Sr3As4 (010) in No. 43, 4.4 Å film / r2SCAN meta-GGA / ionization potential (IP): 3.48 eV
ordered Si0.5Ge0.5 (001) in No. 15, 9.6 Å film, hydrogen-capped / DFT (PBEsol) / ionization potential (IP): 4.28 eV
ordered BiSbSe0.5S0.5Te2, sheet / LAK (remark: doubtful) / ionization potential (IP): 6.07 eV
MgSnO2 in No. 39, sheet, 1 layer / DFT-LDA / ionization potential (IP): 5.49 eV
B1 SrSe (110), 13.2 Å film / rev-vdW-DF2 / ionization potential (IP): 4.27 eV
Pb5S4Se in Immm, (010) surface, 5.9 Å film / DFT-LDA / ionization potential (IP): 4.55 eV
ordered Sn0.5Ge0.5S (010) in No. 8, 7.7 Å film / r2SCAN meta-GGA / ionization potential (IP): 4.75 eV
ordered Hf0.75Zr0.25Se2 in No. 10, sheet, 1 layer / optB88-vdW / ionization potential (IP): 5.77 eV
In3P2Sb in I-4m2, (100) surface, 4.3 Å film / DFT (PBE) / ionization potential (IP): 4.58 eV
NaCl-type LiBr (001), 13.5 Å film / SCAN / ionization potential (IP): 6.91 eV
TlAgSe (010) in No. 62, 9.4 Å film / DFT (PBE) / ionization potential (IP): 4.83 eV
MgSiN2 in P3m1, (11-20) surface, 7.8 Å film / DFT (PBE) / ionization potential (IP): 4.79 eV
TiO2 in P3121, (10-11) surface, 3.9 Å film / WC / ionization potential (IP): 7.48 eV [measured: TiO2 (phase not stated): ionisation energy = 7.3 eV]
ordered Ga0.25Al0.75N (11-20) in No. 156, 7.9 Å film / DFT (PBE) / ionization potential (IP): 5.64 eV
Mg6S3Te2Se (10-10) in No. 157, 12.8 Å film / PBEsol+D3(BJ) / ionization potential (IP): 5.98 eV
ordered Ga0.5Al0.5Sb (11-20) in No. 156, 11.0 Å film / RPBE / ionization potential (IP): 4.78 eV